Sb diffusion along the Σ5 (310)[001] symmetric tilt grain boundary in fcc Cu by RPBE (remark: the same calculation in r2SCAN missed its lab check) -> solute segregation energy from the preferred site in bulk copper (negative for binding) -0.83 eV